First-principles data

r2SCAN+rVV10 run on Mo2TeSe2S (space group P3m1) finished: mean Bader basin volume (Mo) = 14.1 Å³, mean Bader basin volume (Te) = 27.4 Å³, mean Bader basin volume (Se) = 24.3 Å³, mean Bader basin volume (S) = 22.4 Å³